{"compound": "Mo3Nb2Ti", "space_group": "#35", "system": "(100) biaxial strain, ε = +1.2%", "method": "vdW-DF2", "atomic volume [Å3/atom]": 17.9}
{"compound": "WO3", "space_group": "Pbcn", "system": "at 3 GPa", "method": "HSE06 hybrid DFT", "remark": "without LO-TO splitting", "maximum zone-center phonon frequency (no LO-TO splitting) [cm⁻¹]": 1117}
{"compound": "Ti3NbC2N2", "space_group": "#139", "method": "DFT (PBEsol)", "remark": "without LO-TO splitting", "maximum zone-center phonon frequency (no LO-TO splitting) [cm⁻¹]": 662}
{"compound": "Ni2PtSi4", "space_group": "#166", "system": "3 GPa", "method": "MACE-MPA-0 (machine-learned potential)", "lowest optical-branch frequency at the BZ center (negative for an imaginary mode) [cm⁻¹]": 81.18}